Simulation summary

formula; system; functional; remark; result
(-111)-oriented monoclinic HfO2 after surface hydroxylation (2.3 × 10¹⁴ terminal and 2.3 × 10¹⁴ bridging OH groups/cm²); B atom (bonded to 3 F, and to O of the surface) of intact adsorbed BF3, coverage 0.76 per nm²; r2SCAN ΔSCF on r2SCAN+rVV10 geometries; not checked against measurements; "boron 1s core-electron binding energy shift (ΔCEBE) from B bonded to 3 F in gaseous BF3 -3.38 eV; initial-state component of the B 1s binding energy shift with respect to B coordinated by 3 F atoms in gaseous BF3 -0.80 eV; B 1s final-state shift (screening part only) vs. B bonded to 3 F in BF3(g) -2.58 eV"
low-density a-InGaZnO4 (ρ = 4.75 g/cm³); O atom (bonded to 2 In and 1 Zn at 1.92 to 2.13 Å), defect-free, quenched sample 7; r2SCAN with semicore states; "such values missed their lab check; a learned potential made the glass"; oxygen-17 quadrupolar coupling C_Q -5.08 MHz
loss of one H atom from adsorbed CH3C(C)CH to the Ru(10-15) surface, leaving CH2C(C)CH* and H*; -; harmonic transition-state theory on r2SCAN+rVV10//rev-vdW-DF2; the same calculation in rev-vdW-DF2 missed its lab check on barriers; "lg(k_fwd/s⁻¹) at 200 °C 5.5; lg(k_fwd/s⁻¹) at 300 °C 6.7; lg(k_fwd/s⁻¹) at 400 °C 7.6; log10 k_b (s⁻¹ per site, unit coverages) at 300 °C 7.8"
OSG (SiCOH) with one methyl group per Si atom (modeled as Si22C22O33H66); one CO2 molecule, at one cell's lowest site, centred 2.13 Å from the nearest atom of the undisturbed glass, closest contact C to H 2.56 Å; PBE0-D3(BJ) on r2SCAN+rVV10 geometries; "not checked against measurements; the glass is a bond-switching model"; E(host + dissolved gas) − E(host) − E(free gas) -0.31 eV
clean copper (111) surface; "NH3 adsorbed on a full inhibitor layer of acetic acid (bound by AcOH → C2H3O2* + ½ H2; 6.7 per nm²), 1.48 nm² cell"; r2SCAN+rVV10; "this method missed its lab check on layers' densities and losses; includes a rearrangement of the surface"; molecular ΔE_ads (negative for binding) -0.54 eV
Cl on the O site of o-Hf0.5Zr0.5O2 sandwiched between TiN(111) electrodes having 5.6 more O per nm²; 1.6 Å from the electrode's outer plane at interface 2, at a site bonded to 3 Ti + 1 Zr, 6.3×10¹³ per cm²; DFT-r2SCAN; one site in one model; "electron transfer to the electrode from the defect (QTAIM/Bader), number of electrons 0.49; shortest interatomic distance from the Cl atom to a bonded neighbor, Ti 2.43 Å; chlorine Bader charge -0.82 e"
V_O–F complex near the Si(001)/Si4O5N2 interface; 0.3 Å into the amorphous Si4O5N2 from interface 1; HISS; "one site in one model; its depth differs with its charge; the same calculation in HSE06 missed its lab check"; +1/0 CTL with respect to the VBM of Si 0.65 eV
clean TiN(100); "reaction WF6 → WF5* + F* at a full inhibitor layer of acetylacetone (enol) (bound by Hacac → C5H7O2* + ½ H2; 3.4 per nm²), less one molecule per cell,, 1.78 nm² cell, gas at 10 Pa"; transition-state theory on rev-vdW-DF2//r2SCAN+rVV10; "not checked against measurements; from a constrained structure, not a true saddle; its electronic state is in doubt; the adsorbed precursor is ionized, so this holds only at about one per cell; the rate leaves out the wait in a deeper state, so may be far too fast; the top may be a constrained point on the way into the layer; with estimated vibrations"; "Arrhenius E_a of the reaction from the adsorbed state at 400 °C 0.51 eV; log10(k/s⁻¹) from the adsorbed state at 400 °C 8.3"
amorphous indium-gallium oxide (3:1 In:Ga); "O atom (neighbours Ga at 1.81 Å (which has 4 O), In at 2.04 Å (5 O), In at 2.22 Å (6 O); 2.91 Å from the defect) at an O vacancy holding one H (charge -1; as H on metal; the missing O was bonded to 1 In and 2 Ga; nearest metals Ga at 1.8 Å, In at 2.0 Å, Ga at 2.7 Å, Ga at 3.0 Å and Ga at 3.5 Å)"; LAK ΔSCF on r2SCAN geometries; "not checked against measurements; a learned potential made the glass; it may ionize in a larger cell; metals trap two of the electrons, and in HSE06 such forms are almost never as stable as charge +1; without the cell's charged background, about 0.2 eV higher per unit of positive charge"; O 1s XPS binding energy shift vs. the mean over O atoms in the defect-free film -0.32 eV
amorphous In-Ga-Zn oxide (In:Ga:Zn = 5:1:3); O atom (neighbours In at 2.13 Å (which has 6 O), In at 2.25 Å (5 O), In at 2.28 Å (6 O), In at 2.30 Å (6 O)), defect-free, quenched sample 2, 1 eV broadening, energy scale calibrated to ZnO's measured peak; r2SCAN with a full core hole; "not checked against measurements; a learned potential made the glass"; "O K-edge XANES peak height (absolute cross section, peak 1 of 4) 1.06 Mb; O K-edge XANES peak height (absolute cross section, 2nd of 4 peaks) 0.83 Mb; peak absorption cross section σ_peak at the oxygen K edge (3rd peak out of 4) 0.79 Mb; σ_abs at the 4th of 4 O K-edge maxima 0.45 Mb"
surface reaction N2H4(ads) + O(ads) → NH2NH(ads) + OH(ads) on Mo(321); -; harmonic transition-state theory on RPBE//rev-vdW-DF2; the barrier may be too low, as DFT didn't follow the whole path; "log10 of the site-normalized forward rate constant in s⁻¹ at unit coverages, 200 °C 8.0; log10 of the site-normalized forward rate constant in s⁻¹ at unit coverages, 300 °C 8.7; log10 of the site-normalized forward rate constant in s⁻¹ at unit coverages, 400 °C 9.2; log10 k_b (s⁻¹ per site, unit coverages) at 300 °C 5.4"
the gas-phase dissociative electron attachment e⁻ + AlH2I → AlHI + H⁻; -; B2GP-PLYP-D3(BJ)//ωB97X-D3(BJ); not checked against measurements; reaction threshold energy from thermochemistry at 0 K 2.88 eV